Simulation summary

compound, system, method, remark, result
bare Pt(111), "reaction OMe* → O* + CH3* (ligand's decomposition on a metal; following MeOH → OMe* + H), 1.07 nm² cell", transition-state theory on r2SCAN+rVV10, not checked against measurements; its electronic state is in doubt, log10 of k in 1/s for the activated step at a temperature of 100 °C -5.9; log10 of k in 1/s for the activated step at a temperature of 200 °C -1.9; log10 of k in 1/s for the activated step at a temperature of 300 °C 0.7; log10 of k in 1/s for the activated step at a temperature of 400 °C 2.6
Si(100)-(2×1):H (one H per dimer atom), "reaction Si-H* + SiH2(NEt2)2 → Si-NEt2* + SiH3(NEt2) (ligand's swap with surface hydrogen), periodic cell with a 1.18 nm² cross section", transition-state theory on rev-vdW-DF2//r2SCAN+rVV10, not checked against measurements; a higher saddle may lie on the way; a lower path may exist; crowded by its periodic images, lg(k/s⁻¹) for passage over the barrier from the adsorbed state at 100 °C -3.9; lg(k/s⁻¹) for passage over the barrier from the adsorbed state at 200 °C -0.6; lg(k/s⁻¹) for passage over the barrier from the adsorbed state at 300 °C 1.6; lg(k/s⁻¹) for passage over the barrier from the adsorbed state at 400 °C 3.1
monoclinic ZrO2(001) hydroxylated to 7.5 bridging OH/nm², "reaction O-Zr(C5H5)(NMe2)2* + H2O → O-Zr(C5H5)(NMe2)(OH)* + HNMe2 (co-reactant's ligand exchange; following O-H* + ZrCp(NMe2)3 → O-Zr(C5H5)(NMe2)2* + HNMe2; the grafted Zr is bonded to two O and one OH of the surface), periodic cell with a 1.07 nm² cross section", transition-state theory on rev-vdW-DF2//r2SCAN+rVV10, r2SCAN+rVV10 missed its lab check on barriers; a higher saddle may lie on the way; the barrier may be largely the molecule's release from another site, lg(k/s⁻¹) for passage over the barrier from the adsorbed state at 300 °C 5.4; lg(k/s⁻¹) for passage over the barrier from the adsorbed state at 400 °C 6.5
hydroxylated anatase TiO2(001) surface with a terminal OH density of 4.7 nm⁻², "reaction O-H* + O-TiBr3* → (O)2TiBr2* + HBr (later ligand exchange; following O-H* + TiBr4 → O-TiBr3* + HBr; the grafted Ti is bonded to one O and one OH of the surface), 1.28 nm² slab cell", transition-state theory on ωB97M-V//r2SCAN+rVV10, r2SCAN+rVV10 missed its lab check on barriers, log10 of k in 1/s for the activated step at a temperature of 100 °C 5.7; log10 of k in 1/s for the activated step at a temperature of 200 °C 7.1; log10 of k in 1/s for the activated step at a temperature of 300 °C 8.0; log10 of k in 1/s for the activated step at a temperature of 400 °C 8.7
hexagonal La2O3(0001) hydroxylated to 10.0 OH/nm², "reaction O-H* + O-AlMe2* → (O)2AlMe* + CH4 (later ligand exchange; following O-H* + AlMe3 → O-AlMe2* + CH4; the grafted Al is bonded to one O and one OH of the surface), 1.20 nm² slab cell", transition-state theory on rev-vdW-DF2//r2SCAN+rVV10, r2SCAN+rVV10 missed its lab check on barriers; may be largely strain; other bonds change too, log10 of k in 1/s for the activated step at a temperature of 100 °C -3.1; log10 of k in 1/s for the activated step at a temperature of 200 °C 0.1; log10 of k in 1/s for the activated step at a temperature of 300 °C 2.2; log10 of k in 1/s for the activated step at a temperature of 400 °C 3.7
(101) surface of α-cristobalite SiO2 with 4.9 Q³ silanols per nm², "reaction O-H* + SiMe2Cl2 → O-SiMe2Cl* + HCl (first ligand exchange), periodic cell with a 1.63 nm² cross section", transition-state theory on r2SCAN+rVV10, this method missed its lab check on barriers, lg(k/s⁻¹) for passage over the barrier from the adsorbed state at 300 °C 4.4; lg(k/s⁻¹) for passage over the barrier from the adsorbed state at 400 °C 5.6
clean (111) surface of Al, "reaction InMe3 → InMe2* + Me* (dissociative adsorption), 1.10 nm² slab cell", transition-state theory on r2SCAN+rVV10, this method missed its lab check on barriers, common logarithm of the rate constant in s⁻¹ for the adsorbed reactant to cross the barrier at 100 °C 11.6; common logarithm of the rate constant in s⁻¹ for the adsorbed reactant to cross the barrier at 200 °C 11.8; common logarithm of the rate constant in s⁻¹ for the adsorbed reactant to cross the barrier at 300 °C 11.9; common logarithm of the rate constant in s⁻¹ for the adsorbed reactant to cross the barrier at 400 °C 12.0
"β-Si3N4(0001) (NH2: 6.0 nm⁻², NH: 6.0 nm⁻²)", "etch step (*N)ZrF3 + HF(g) → *NH + ZrF4(g) (HF breaking the last Zr-N back bond; once the site has reacted with 2 HF; Zr in place of the reacting Si atom; the site also has a dative bond to *NH2), periodic slab with a lateral area of 1.50 nm²", transition-state theory on HSE06-D3(BJ)//r2SCAN+rVV10 with a ωB97M-V cluster correction, r2SCAN+rVV10 missed its lab check on barriers; the products lie above the transition state, log10 of the rate constant in s⁻¹ for passage from the adsorbed state through the TS at 25 °C -8.0; log10 of the rate constant in s⁻¹ for passage from the adsorbed state through the TS at 250 °C 0.9; log10 of the rate constant in s⁻¹ for passage from the adsorbed state through the TS at 600 °C 5.6